formula & system & functional & remark & result \\
\hline
gas-phase dissociation CoCl2(SMe2) → CoCl(SMe2) + Cl & - & PBE0-D3(BJ)//ωB97X-D3(BJ) & not checked against measurements & bond dissociation energy D_0 3.70 eV \\
amorphous SiO$_2$ surface at a coverage of 4.1 Si-CH$_3$ groups per nm² & C atom (in a molecule with no bond to the surface; bonded to H, C and N; 0.6 Å below the adsorbate-free surface's top heavy atom) of intact adsorbed imidazole, at a coverage of 0.69/nm² & HSE06 ΔSCF on r2SCAN+rVV10 geometries & its lab check passed, but had no case like this; one small patch, and a learned potential made the glass & C 1s binding energy (referenced to the vacuum level of the adsorbate-free surface, calibrated to one measured line) 289.58 eV \\
gas-phase dissociation CoCl2(NHMe2)⁻ (in loosely held pieces) → CoCl(NHMe2)⁻ (as loosely held pieces) + Cl & - & ωB97M-V//ωB97X-D3(BJ) & not checked against measurements & 0 K dissociation energy 5.31 eV \\
a-InGaZnO$_4$ & In atom (bonded to 4 O; to 5 O without the defect; 2.45 Å from the defect) at an O vacancy holding one H (charge -1; as H on metal; the missing O was bonded to 3 In and 1 Zn; nearest metals In at 2.1 Å, Zn at 2.3 Å, In at 2.5 Å, In at 2.8 Å and Ga at 3.0 Å) & HSE06 on r2SCAN geometries & such values missed their lab check, which had only other elements; a learned potential made the glass; it may ionize in a larger cell; metals trap two of the electrons, and in HSE06 such forms are almost never as stable as charge +1; includes a lasting rearrangement of the glass & ¹¹⁵In quadrupole coupling C_Q (eQV_zz/h) -268 MHz \\
cubic zinc-blende Al$_{0.75}$Sc$_{0.25}$N with 4.17% of the cations substituted by Gd & zero stress, one Al$_{34}$Sc$_{12}$Gd$_2$N$_{48}$ special quasirandom structure (SQS) & r2SCAN meta-GGA & not checked against measurements & cell length a 4.535 angstrom \\
gaseous RuH4 & name: ruthenium tetrahydride & r2SCAN-D4//ωB97X-D3(BJ) & not checked against measurements & VIE 8.71 eV; adiabatic ionization potential with rearrangement of the cation 8.16 eV; EA_v 0.37 eV; adiabatic electron affinity (EA_a) 0.88 eV; vertical detachment energy (VDE) of the anion 1.94 eV \\
reaction Ti(CH3)* + H* → Ti* + CH4* on Al-terminated γ-TiAl(110) & - & RPBE//rev-vdW-DF2 & this method puts whole depositions too far uphill; may include the slab's own magnetism & Δ$_r$E for separately adsorbed species 0.20 eV \\
OH-terminated amorphous HfO$_2$ (6.7 OH nm⁻²) & reaction C3H9OSi* + H2O → C3H10OSi + OH* at a full inhibitor layer of (diethylamino)trimethylsilane (bound by SiMe3(NEt2) + H* → SiC3H9* + C4H11N; 2.5 per nm²), in-plane cell area 1.19 nm², pressure of the gas 10 Pa & transition-state theory on ωB97M-V//r2SCAN+rVV10 & r2SCAN+rVV10 missed its lab check on layers' densities and losses; one patch of a glass that a learned potential made; the loss may only thin the layer & log10 of the site-normalized net reaction rate in s⁻¹ at 150 °C, with competing channels neglected 0.1; log10 of the site-normalized net reaction rate in s⁻¹ at 250 °C, with competing channels neglected 0.2; log10 of the site-normalized net reaction rate in s⁻¹ at 350 °C, with competing channels neglected 0.3; log10 of the site-normalized net reaction rate in s⁻¹ at 450 °C, with competing channels neglected 0.4 \\
the aqueous reaction CH3COOH + In(OH)2(AsH2)(H2O) → In(OH)2(OC(O)(CH3))(H2O) + AsH3 & undissociated molecules at 1 mol/L in pure water, no explicit solvent & PBE0-D3(BJ)/SMD//B3LYP-D4 & checked against only a few measurements & reaction free energy at 25 °C 24.4 kJ mol⁻¹ \\
stack of MoSe2, WSe2 and WSe2 (bottom to top) in AbA CaC BcB stacking & stacking listed bottom to top, anions in uppercase, layers strained to a common in-plane lattice constant & r2SCAN+rVV10 & not checked against measurements & lattice parameter a 3.303 angstrom; biaxial strain in the MoSe$_2$ layer 0.02 %; biaxial strain in the WSe$_2$ layer -0.01 %; interlayer binding energy E$_b$ per interface 21.61 meV Å⁻²; electrostatic potential step Δφ across the slab (vacuum above minus below) 131.8 mV; out-of-plane polarization P_2D (positive upward) 1.167 pC/m \\
OH-terminated amorphous Al$_2$O$_3$ (7.2 OH nm⁻²) & reaction O-H* + Mo(PhEt)2 → O-Mo(PhEt)(PhEt·H)* (Mo(PhEt)2 = bis(ethylbenzene)molybdenum) at a full inhibitor layer of ethanol (bound by EtOH + OH* → C2H5O* + H2O; 5.4 per nm²), less one molecule per cell,, in-plane cell area 1.11 nm², pressure of the gas 10 Pa & transition-state theory on HSE06-D3(BJ)//r2SCAN+rVV10 & not checked against measurements; a spectator ligand has slipped on or left its metal; an unconfirmed saddle; crowded by its periodic images; one patch of a glass that a learned potential made; the product can fall back, so it assumes a further step that takes 1 s; the slab has a lower form; with estimated vibrations & log10 of the site-normalized net reaction rate in s⁻¹ at 150 °C, with competing channels neglected -36.4; log10 of the site-normalized net reaction rate in s⁻¹ at 250 °C, with competing channels neglected -32.6; log10 of the site-normalized net reaction rate in s⁻¹ at 350 °C, with competing channels neglected -29.9 \\
AlN in the flat-layer P6_3/mmc-type hexagonal structure (planarity imposed), 8.33% of cation sites occupied by Gd & Al$_{44}$Gd$_4$N$_{48}$ SQS supercell, one configuration, coherent with wurtzite (0001) at +1% biaxial strain & GGA-PBEsol & not checked against measurements & cell length a 3.208 angstrom; cell parameter c 4.484 angstrom \\